Computed values

## tetragonal VMg2O4 [I41/amd]
PBEsol+U results
static dielectric constant κ: 13.5

## orthorhombic K2FeSO4F3 [Pbcn]
r2SCAN+U results
lattice vibrational free energy at 50 K: 67 meV atom⁻¹
lattice vibrational free energy at 100 K: 65 meV atom⁻¹
lattice vibrational free energy at 200 K: 51 meV atom⁻¹
lattice vibrational free energy at 298 K: 30 meV atom⁻¹
lattice vibrational free energy at 600 K: -71 meV atom⁻¹
lattice vibrational free energy at 1000 K: -259 meV atom⁻¹